First-principles data

clean RuAl(110) surface, ordered monolayer of the thiol C11H24OS (R-SH → RS* + ½ H2, R = 11-hydroxyundecyl) by optB88-vdW on rev-vdW-DF2 geometries (remark: this kind of calculation missed its lab check; r2SCAN+rVV10's magnetism here may be an artefact) => packing density with the lowest energy per molecule (out of 3.19, 3.99 and 5.32) 3.99 molecules/nm²
bare Pt(111) surface, ordered monolayer of the alkyne C14H26 (R-C≡CH → RCC* + ½ H2, R = dodecyl) by rev-vdW-DF2 (remark: this kind of calculation missed its lab check) => packing density with the lowest energy per molecule (out of 3.75, 4.28 and 5) 3.75 molecules/nm²
bare wurtzite ZnO(10-10), ordered monolayer of the carboxylic acid C11H5F17O2 (R-COOH → RCOO* + H*, R = 1H,1H,2H,2H-perfluorodecyl, H* on a surface anion) by optB88-vdW on rev-vdW-DF2 geometries (remark: this kind of calculation missed its lab check) => packing density with the lowest energy per molecule (out of 1.99, 2.39 and 2.98) 2.39 molecules/nm²
bare monoclinic HfO2(001), ordered monolayer of the thiol C6H5F9S (R-SH → RS* + H*, R = 1H,1H,2H,2H-perfluorohexyl, H* on a surface anion) by r2SCAN+rVV10 on rev-vdW-DF2 geometries (remark: this kind of calculation missed its lab check; at one density or more, includes a rearrangement of the surface) => packing density with the lowest energy per molecule (out of 1.9, 2.53 and 3.79) 1.90 molecules/nm²
bare Ni(111) surface, ordered monolayer of the phosphonic acid C12H24F3O3P (R-PO(OH)2 → RPO3H* + ½ H2, R = 12,12,12-trifluorododecyl) by rev-vdW-DF2 (remark: this kind of calculation missed its lab check) => packing density with the lowest energy per molecule (out of 3.21, 3.85 and 4.81) 3.21 molecules/nm²
clean MgO(100) surface, ordered monolayer of the amine C10H6F17N (R-NH2 → RNH2*, R = 1H,1H,2H,2H-perfluorodecyl) by BEEF-vdW on rev-vdW-DF2 geometries (remark: this kind of calculation missed its lab check) => packing density with the lowest energy per molecule (out of 2.84, 3.25 and 3.79) 3.79 molecules/nm²
bare Ir(111) surface, ordered monolayer of the phosphonic acid C12H24F3O3P (R-PO(OH)2 → RPO3H* + ½ H2, R = 12,12,12-trifluorododecyl) by r2SCAN+rVV10 on rev-vdW-DF2 geometries (remark: this kind of calculation missed its lab check) => packing density with the lowest energy per molecule (out of 3.14, 3.93 and 4.49) 3.93 molecules/nm²
bare tetragonal SrTiO3(001), SrO-ended, ordered monolayer of the carboxylic acid C11H5F17O2 (R-COOH → RCOO* + H*, R = 1H,1H,2H,2H-perfluorodecyl, H* on a surface anion) by rev-vdW-DF2 (remark: this kind of calculation missed its lab check) => packing density with the lowest energy per molecule (out of 1.65, 2.2 and 3.3) 1.65 molecules/nm²